Simulation summary

[DFT-r2SCAN] YLuSi2O7 in C2, uniaxially strained by -1.6% along [001]: distance from Y to its farthest first-shell neighbor = 2.340 angstrom, mean ε_trans = 0.555 %
[DFT-r2SCAN] Ge5Si9 in C2, (001)-plane biaxial strain: +0.8%: cell volume per atom = 21.3 Å³/atom
[DFT (LDA)] 8H-ZnS in P6_3mc, (0001)-plane biaxial strain: +2%: effective mass of electrons = 0.16 mₑ [measured: unstrained ZnS (phase not stated): electron mass 0.28 m_e (300 K)]
[DFT-r2SCAN] RhCoPd2 in C2/m: average DOS within approximately ±0.2 eV of the Fermi level = 0.945 states/eV per atom, mean carrier speed at the Fermi energy = 3.579 10⁵ m/s, spin polarization near the Fermi level = -60.83 %, largest atomic spin magnetic moment = 2.268 μ_B